DFT results

C18H10F3NO6S4 (space group P-1, no. 2), at 1 GPa | rVV10 | lowest optical-branch frequency at the BZ center (negative for an imaginary mode) 20.80 cm^-1
C4Cl3CoO4Ge (space group R3, no. 146), at 1 GPa | r2SCAN+D3(BJ) | lowest optical-branch frequency at the BZ center (negative for an imaginary mode) 66.78 cm^-1
Cu2MoSe4 (space group I-42m, no. 121) | DFT (LDA) | lowest optical-branch frequency at the BZ center (negative for an imaginary mode) 77.00 cm^-1
U3As4 (space group I-43d) | PET-OMat-S (machine-learned potential) | lowest optical-branch frequency at the BZ center (negative for an imaginary mode) 71.81 cm^-1
Hg2Mg3SSe4 (space group R3m) | PET-MAD-S 1.6 (machine-learned potential) | lowest optical-branch frequency at the BZ center (negative for an imaginary mode) 20.07 cm^-1
FePtNi2 (space group P4/mmm, no. 123) | EAM (force field) | lowest optical-branch frequency at the BZ center (negative for an imaginary mode) 149.3 cm^-1
RbScTe2 (space group P63/mmc) | DFT-HSE06 | lowest optical-branch frequency at the BZ center (negative for an imaginary mode) 30.10 cm^-1
CdSc2SnO6 (space group R3) | SevenNet-l3i5 (machine-learned potential) | lowest optical-branch frequency at the BZ center (negative for an imaginary mode) 95.84 cm^-1
MgHg2SSe2 (space group Cmc2_1, no. 36) | DFT-r2SCAN | lowest optical-branch frequency at the BZ center (negative for an imaginary mode) 22.57 cm^-1
La2CoAuC (space group P4/mmm, no. 123) | MACE-MPA-0 (machine-learned potential) | lowest optical-branch frequency at the BZ center (negative for an imaginary mode) -26.26 cm^-1
Ti2VNi3 (space group R-3m, no. 166) | PET-OMat-S (machine-learned potential) | lowest optical-branch frequency at the BZ center (negative for an imaginary mode) 96.08 cm^-1
KAg2TlSe2 (space group P-3m1, no. 164) | DFT-PBEsol | lowest optical-branch frequency at the BZ center (negative for an imaginary mode) 45.40 cm^-1
Sc3Te4 (space group I-43d, no. 220) | MACE-MPA-0 (machine-learned potential) | lowest optical-branch frequency at the BZ center (negative for an imaginary mode) -75.44 cm^-1
Pb2IrBiO6 (space group R-3, no. 148) | DFT-r2SCAN | lowest optical-branch frequency at the BZ center (negative for an imaginary mode) 77.25 cm^-1
In2Tl2Al3Bi7 (space group R3m, no. 160) | SevenNet-0 (machine-learned potential) | lowest optical-branch frequency at the BZ center (negative for an imaginary mode) 10.70 cm^-1
Hf3Mn4Al (space group R-3m, no. 166) | DFT-PBEsol | lowest optical-branch frequency at the BZ center (negative for an imaginary mode) 99.39 cm^-1
Ba2Ag4CuGe3 (space group P-4m2, no. 115) | PET-MAD-S 1.6 (machine-learned potential) | lowest optical-branch frequency at the BZ center (negative for an imaginary mode) 27.50 cm^-1
Ca2CdH6 (space group I4/mmm, no. 139) | WC | lowest optical-branch frequency at the BZ center (negative for an imaginary mode) -267.3 cm^-1
alpha-niobium dioxide (space group I4_1/a, no. 88) | PET-MAD-S 1.6 (machine-learned potential) | lowest optical-branch frequency at the BZ center (negative for an imaginary mode) 57.31 cm^-1
Ta3Co7MoAl (space group P3m1) | EAM (force field) | lowest optical-branch frequency at the BZ center (negative for an imaginary mode) 33.43 cm^-1
AuInGa4Se8 (space group P-42m, no. 111) | PET-OMAD-S (machine-learned potential) | lowest optical-branch frequency at the BZ center (negative for an imaginary mode) 29.28 cm^-1
CaPdSn (space group P2_1/c, no. 14) | DFT-PBEsol | lowest optical-branch frequency at the BZ center (negative for an imaginary mode) 39.24 cm^-1
NiPtAg12 (space group P-1, no. 2) | EAM (force field) | lowest optical-branch frequency at the BZ center (negative for an imaginary mode) 55.57 cm^-1
C4H12Br4CuN2 (space group C2/c, no. 15), at 6 GPa | rVV10 | lowest optical-branch frequency at the BZ center (negative for an imaginary mode) 38.65 cm^-1